| formula | case | functional | result |
|---|---|---|---|
| first transition state in the aqueous cleavage of the Si-H bond of SiH(GeH3)(OH)-H (a cluster model of SiGe) by water | 3 further explicit waters, in pure water, associative path; at this point: Si-O forms and 2 H transfers | B3LYP-D4/C-PCM | silicon–hydrogen separation along the bond to the leaving group 1.487 angstrom; imaginary frequency magnitude 665 1/cm; silicon–oxygen separation along the forming bond 1.797 angstrom; attack angle relative to the bond to the leaving group 95 degrees |
| the reactant complex of the gas-phase insertion SiHCl3 + GeH2 → GeH3SiCl3 | singlet | ωB97X-D3(BJ) | Si-H bond length (bond that breaks during the reaction) 1.46 angstrom; MBO of the Si–H bond that breaks in the reaction 0.94; separation of the silicon and germanium atoms between which the reaction forms a bond 3.58 angstrom; Si-Ge MBO (bond formed on reaction) 0.06; separation of the germanium and hydrogen atoms between which the reaction forms a bond 3.42 angstrom; Ge-H MBO (bond formed on reaction) 0.00 |